Computed values

Task: estimate the DFT-HSE06 result for neutral V_Ag in tetragonal HgCuAgGeTe4 [#82] (32-atom cell, from the pure elements) (remark: doubtful: it includes the strain energy of another functional's geometry).
Answer: E_f 0.93 eV

Q: What does PBEsol+DMFT give for Ni4AgIn [F-43m] (remark: not the ground state)?
A: The max. long-lived d moment (PM state) is 0.166 μB and the highest instantaneous on-site magnetic moment of the d electrons is 1.000 μB.

Task: estimate the PET-MAD-S 1.6 (machine-learned potential) result for a (001)-oriented surface of monoclinic Mo4W2Ta2Ti [#12] (13.4 Å film).
Answer: surface energy per unit area 2.87 J/m^2

Task: estimate the DFT-r2SCAN result for a (001)-oriented surface of cubic TaSi [#198] (7.5 Å film).
Answer: D(E) averaged from about 0.2 eV below to about 0.2 eV above E_F 0.445 states/eV per atom